Computed values

crystal & symmetry & method & remark & G$_{H}$ [GPa] & Hill-averaged Young's modulus [GPa] & ν$_{VRH}$ \\
\hline
SbSeO & C2 & MACE-MPA-0+D3(BJ) (machine-learned potential) & doubtful: it relaxed to a cell whose proportions differ from the given one's by over 8% & 15.06 & 38.99 & 0.294 \\